DFT results

HSE06 ΔSCF on r2SCAN+rVV10 geometries run on α-cristobalite SiO₂(101) slab with single (Q3) silanols at a coverage of 4.9 nm⁻², C atom (in C4H8O; bonded to 2 H and 2 C; one of 2 alike) of reacted butanal (turned into C4H9O2 (with OH from the slab, on Si)), coverage 0.61 per nm² (remark: its lab check passed, but had no case like this; other products may be lower) finished: core-level C 1s binding energy (from the vacuum level of the adsorbate-free surface, calibrated to one measured line) = 290.16 eV